{"formula": "wurtzite AlP", "sg": "P63mc", "case": "neutral P-on-Al antisite, 48-atom cell, P-rich", "xc": "r2SCAN+D3(BJ)-ATM", "ΔE_f [eV]": 1.95}
{"formula": "monoclinic Cu2Cd3Sn3O8", "sg": "C2, #5", "case": "neutral Sn vacancy defect (site 1 of 2), 32-atom cell, from the pure elements", "xc": "vdW-DF-cx", "remark": "doubtful: it includes the strain energy of another functional's geometry", "ΔE_f [eV]": 1.27}
{"formula": "MgZn5O6", "sg": "R3", "case": "neutral Zn vacancy (site 2 of 3), 24-atom cell, from the pure elements", "xc": "MACE-MPA-0 (machine-learned potential)", "ΔE_f [eV]": 4.79}
{"formula": "2H-WSe2", "sg": "P63/mmc, #194", "case": "neutral Se vacancy defect, 24-atom cell, W-rich", "xc": "MACE-MPA-0 (machine-learned potential)", "remark": "doubtful: it includes the strain energy of another functional's geometry", "ΔE_f [eV]": 1.57}